{"formula": "tBuCOOH adsorbed on hydroxylated monoclinic HfO2(-111), with 2.3 terminal OH and 2.3 bridging OH per nm²", "case": "coverage 0.76 per nm², intact", "xc": "r2SCAN+rVV10", "remark": "at best metastable, as a reacted form is lower in r2SCAN+rVV10", "min. d(O–Hf), adsorbate O to surface Hf [Å]": 2.21, "d_min(H···O) of O-H···O hydrogen bonds, adsorbate H to acceptor [Å]": 1.35, "maximum adsorption-induced O–H bond length change [Å]": 0.121, "maximum adsorption-induced C–O bond length change [Å]": -0.076, "largest C-C bond length change upon adsorption [Å]": 0.010}